First-principles data

According to r²SCAN+U, NiNb2O6 (P-31m) has a mass density of 5.53 g/cm³. According to r²SCAN, tetragonal MnCo$_4$B$_2$P (I4/mcm) has a mass density of 7.50 g/cm³, a formation energy ΔE$_{cp}$ relative to the most competing phases of 102 meV per atom, a cohesion energy of 5.02 eV atom⁻¹ and a DOS at the Fermi level of 0.40 per eV per atom. At the r²SCAN+rVV10 level, monoclinic Rb$_5$Sc$_3$Mo$_2$Se$_{10}$ (C2/m) shows a mass density of 4.83 g/cm³, a formation energy ΔE$_{cp}$ relative to the most competing phases of 54 meV per atom and a cohesion energy of 4.24 eV atom⁻¹. According to r²SCAN+U, tetragonal CrAsO$_4$ (I4$_1$md) has a mass density of 5.51 g/cm³ and a formation energy ΔE$_{cp}$ relative to the most competing phases of 7 meV per atom.